Calculated properties

Calculations on TaGe2 [#180] with r²SCAN+rVV10 yield a work of adhesion to MgO(001) by r2SCAN+rVV10 of 0.67 J/m².

Calculations on Zn2Sn2Sb3N [#5] with r²SCAN+rVV10 yield a work of adhesion to MgO(001) by r2SCAN+rVV10 of 0.29 J/m², an energy of the interface with MgO(001) by r2SCAN+rVV10 of 1.51 J/m² and a wetting ratio with MgO(001) by r2SCAN+rVV10 of 0.27.

Calculations on MnNi7 [#225] with r²SCAN+rVV10 yield a work of adhesion to MgO(001) by r2SCAN+rVV10 of 1.36 J/m².

With r²SCAN+rVV10, we obtain for La3AlGe [#26] (partner: MgO(001)) a work of adhesion to MgO(001) by r2SCAN+rVV10 of 0.55 J/m² and a wetting ratio with MgO(001) by r2SCAN+rVV10 of 0.24.

Calculations on Nb2V [#139] with r²SCAN+rVV10 yield a work of adhesion to MgO(001) by r2SCAN+rVV10 of 0.78 J/m², an energy of the interface with MgO(001) by r2SCAN+rVV10 of 3.10 J/m² and a wetting ratio with MgO(001) by r2SCAN+rVV10 of 0.15.

Calculations on rock-salt ThGe with r²SCAN+rVV10 yield a work of adhesion to MgO(001) by r2SCAN+rVV10 of 0.90 J/m², an energy of the interface with MgO(001) by r2SCAN+rVV10 of 1.48 J/m² and a wetting ratio with MgO(001) by r2SCAN+rVV10 of 0.40.

With r²SCAN+rVV10, we obtain for ScHf6N8 [Fm-3m] a work of adhesion to MgO(001) by r2SCAN+rVV10 of 1.28 J/m².

Calculations on Zn2Sn2As3N [C2] (partner: MgO(001), face: (1 0 0)) with r²SCAN+rVV10 yield a work of adhesion to MgO(001) by r2SCAN+rVV10 of 0.25 J/m².